With RPBE on r2SCAN geometries, we obtain for the recoil ejection of HfCl from the surface of hydroxylated monoclinic HfO2(001), with 7.6 bridging OH per nm², then modified (OH replaced by Cl: 5.7 per nm²) (kick along the outward normal to the group HfCl as a whole with ligands that it shared with its neighbours, which has 4 Hf-O, 1 Hf-Cl and 1 Cl-Hf bonds to the surface and whose Hf lies 2.52 Å below the highest atom, 1.06 nm² cell at 0 K) (remark: not checked against measurements) a frozen-atom removal energy (to take neutral HfCl far away with every atom frozen) of 16.69 eV.